Computed values

Within a learned potential (on structures that it relaxed and DFT didn't), Bi3Mg2Br4 in P3 (ion: Br, by: vacancy, directions: 1) is found to have a migration barrier for Br by vacancies along the easiest path, by a learned potential of 0.87 eV.